Simulation summary

Crystal  Symmetry  Functional  Calculated VBM–CBM gap [eV]
YInTe2  R-3m  r2SCANh  0.62
Y3Ga3Si  Imm2, No. 44  r2SCAN  0.00
Ti8O13  R-3  HSE06 with spin-orbit coupling  0.54
PbTeSe3  Pnma, No. 62  HSE06  1.26